First-principles data

PBEsol gives monoclinic Bi$_2$Ge$_2$Te$_5$ in Cm (-1% (100) biaxial strain) a strain energy of 1.982 meV per atom and a mean in-plane stress (negative in compression) of -0.995 GPa.